Simulation summary

| crystal | system | theory | remark | ICOHP_avg,before of retained Si–Si back bonds for surface Si that ends up bonded to 1 added Br [eV] | bond-averaged ICOHP for intact back bonds from surface Si with 1 added Br to neighboring Si, after modification [eV] |
|---|---|---|---|---|---|
| initially bare Si(100), with buckled dimers (p(2×2)), after adsorbing 3.4 HBr per nm² | 1.18 nm² cell | r2SCAN+rVV10 | from a provisional projection | -5.75 | -5.33 |